Calculated properties

gas-phase oxidative-addition pathway from Rh(CH₂CHCH₂)(CO)₂ + H₂O to RhH(CH₂CHCH₂)(OH)(CO)₂ by transition-state theory with Eckart tunneling on ωB97M-V//ωB97X-D3(BJ) (remark: this method missed its lab check on rates; may be far slower at low pressure) -> log10 of the rate constant in cm³ molecule⁻¹ s⁻¹ (100 °C, high-pressure limit) -38.4, log10 of the rate constant in cm³ molecule⁻¹ s⁻¹ (200 °C, high-pressure limit) -33.2, log10 of the rate constant in cm³ molecule⁻¹ s⁻¹ (300 °C, high-pressure limit) -29.7, log10 of the rate constant in cm³ molecule⁻¹ s⁻¹ (400 °C, high-pressure limit) -27.2
clean TiN (100) facet, reaction MoCl5 → MoCl4* + Cl* at a full inhibitor layer of acetylacetone (enol) (bound by Hacac → C5H7O2* + ½ H2; 3.4 per nm²), in-plane cell area 1.78 nm², pressure of the gas 10 Pa by transition-state theory on r2SCAN+rVV10 (remark: not checked against measurements; each molecule is taken to wait as the bound ion; the adsorbed precursor is ionized, so this holds only at about one per cell; with estimated vibrations) -> Arrhenius activation energy of the reaction from the adsorbed state (400 °C) 1.01 eV, log10 of the prefactor of the reaction from the adsorbed state in s⁻¹ (400 °C) 10.8, log10 of the rate constant of the reaction from the adsorbed state in s⁻¹ (400 °C) 3.2, log10 of the forward rate per site in s⁻¹, ignoring the reverse reaction (400 °C) 3.2